Simulation summary

## wz-AlN:Ga,Y with 8.33% Ga and 8.33% Y as percentages of all cation sites, zero stress, single Al40Ga4Y4N48 SQS, homogeneous polarization switching via the nonpolar h-BN-like phase
r2SCAN+rVV10 results
P_s along c (ΔP/2): 128.2 μC cm⁻²
average relative displacement of anions and cations on polarization reversal: 1.182 Å
anion effective charge Z_eff averaged over its displacement: -2.97 e

## wurtzite AlN with Y on 33.3% of the cation sites, (0001) film at +2% biaxial strain, one quasi-random Al32Y16N48 cell, uniform polarization reversal through the layered hexagonal structure
LDA results
P_s along c (ΔP/2): 92.9 μC cm⁻²

## polar orthorhombic (Pca21) Hf0.75Zr0.25O2 with uncompensated vacancies on 6.25% of the O sites, stress-free, one quasi-random Hf24Zr8O60 cell, uniform polarization reversal with the polar and spacer layers swapping roles
r2SCAN+rVV10 results
remark: not checked against measurements; an electronic state is unsure
P_s along c (ΔP/2): 55.4 μC cm⁻²

## Y-substituted wurtzite Al0.67Sc0.33N (16.7% cation-site substitution), Al24Sc16Y8N48 SQS (one configuration), (0001) film strained biaxially by +2%, homogeneous +P to -P or reverse switching through the layered hexagonal structure
r2SCAN results
P_s along c (ΔP/2): 75.6 μC cm⁻²

## polar orthorhombic (Pca2_1) HfO2, La on 6.25% of cation sites, compensating O vacancies on 1.56% of O sites, uncompensated O vacancies on 1.56% of O sites, cell relaxed to zero stress, single Hf30La2O62 SQS, all units switched together through Pbcm, oxygen penetrating the cation planes
r2SCAN+rVV10 results
remark: not checked against measurements; an electronic state is unsure
P_s along c (ΔP/2): 70.3 μC cm⁻²

## wurtzite Al0.75Sc0.25N with oxygen substituted on 6.25% of anion sites and a compensating cation-vacancy concentration of 2.08% of cation sites, Al35Sc12N45O3 SQS (one configuration), (0001) film strained biaxially by +1%, homogeneous +P to -P or reverse switching through the layered hexagonal structure
r2SCAN results
P_s along c (ΔP/2): 107.4 μC cm⁻²

## Y-substituted wurtzite AlN (8.33% cation-site substitution), Al44Y4N48 SQS (one configuration), (0001) film strained biaxially by +3%, homogeneous +P to -P or reverse switching through the layered hexagonal structure
r2SCAN+rVV10 results
P_s along c (ΔP/2): 111.9 μC cm⁻²
average relative displacement of anions and cations on polarization reversal: 1.033 Å
anion effective charge Z_eff averaged over its displacement: -3.06 e

## wz-AlN:B,Gd with 8.33% B and 8.33% Gd as percentages of all cation sites, zero stress, single Al40B4Gd4N48 SQS, homogeneous polarization switching via the nonpolar h-BN-like phase
r2SCAN+rVV10 results
P_s along c (ΔP/2): 131.0 μC cm⁻²
average relative displacement of anions and cations on polarization reversal: 1.170 Å
anion effective charge Z_eff averaged over its displacement: -2.96 e

## wurtzite Al0.67Sc0.33N with Zn on 8.33% of the cation sites and O on 8.33% of the anion sites, zero stress, single Al28Sc16Zn4N44O4 SQS, homogeneous polarization switching via the nonpolar h-BN-like phase
r2SCAN results
P_s along c (ΔP/2): 102.0 μC cm⁻²